DFT results

- cubic Gd1 O2 (space group Fm-3m): PBEsol+U net moment 2.0 μB per atom
- orthorhombic Ir5 Mn1 V2 (space group Amm2): vdW-DF-cx net moment 0.2 μB per atom
- tetragonal Bi2 Cl1 Gd1 O4 (space group P4/mmm), (001) biaxial strain, ε∥ = -3%, ε⊥ = 0: AM05+U net moment 0.9 μB per atom
- Pt2Co5Ni3 (space group P3m1), at 20 GPa: BEEF-vdW net moment 1.1 μB per atom
- Ba3NiO4 (space group R-3c), +1% biaxial strain in the (0001) plane, other dimensions held: r²SCAN net moment 0.2 μB per atom
- AuCrTe2 (space group Cm), on the lattice of AgCrTe2: PBEsol net moment 0.0 μB per atom
- cubic Ni4 Ru1 Ta1 (space group F-43m): HISS net moment 0.7 μB per atom
- orthorhombic Co5 Pb1 (space group Cmmm), spin-polarized, FM: mBEEF net moment 1.4 μB per atom
- hexagonal Ba1 Co2 Ge1 (space group P63/mmc), under 1.5 GPa pressure: TM (remark: doubtful) net moment 0.7 μB per atom
- hexagonal uranium monoantimonide (space group P63/mmc), initially NiAs-type: PBEsol+SOC net moment 1.1 μB per atom
- Co2NiGa (space group P4/mmm), on the lattice of Pt2NiGa: PBEsol net moment 0.8 μB per atom
- cubic Au3 Cr1 (space group Pm-3m), +2% (001) biaxial strain: LDA net moment 1.1 μB per atom
- rhombohedral Ga1 Li1 Mn2 O6 (space group R3), spin-polarized, FM: r²SCAN net moment 0.6 μB per atom
- alpha-cobalt metal (space group P63/mmc), parallel spins: AM05 net moment 1.5 μB per atom [measured: Co (P63/mmc): saturation moment per atom 1.8 μB (saturation magnetization)]
- tetragonal Nb1 O4 V1 (space group P-4m2): TPSS net moment 0.3 μB per atom
- tetragonal Mn1 Ni5 Pd1 Pt1 (space group P4/mmm): PBEsol+SOC net moment 0.7 μB per atom
- tetragonal Ga1 Ni7 (space group I4/mmm), cell parameters taken from Fe7Ga: HSE06 net moment 0.8 μB per atom
- tetragonal manganese mononitride (space group I4/mmm): TM net moment 0.0 μB per atom
- monoclinic Hf1 N4 V1 Zr2 (space group Cm), +1.5% strain along [100], no Poisson relaxation: HISS net moment 0.0 μB per atom
- tetragonal Ag1 Al2 Fe1 Rh4 (space group P4/mmm): r²SCAN+rVV10 net moment 0.6 μB per atom
- Cr5Co (space group Cmmm): r²SCAN (remark: not the ground state; doubtful) net moment 0.5 μB per atom
- Mn3Ag5 (space group P2/m): r²SCAN net moment 0.0 μB per atom
- tetragonal Eu1 Ge1 Li2 S4 (space group I-42m), (100) biaxial strain, ε∥ = +1.5%, ε⊥ = 0: M05-2X net moment 0.9 μB per atom
- MnFeNi6 (space group P4/mmm): r²SCAN net moment 1.3 μB per atom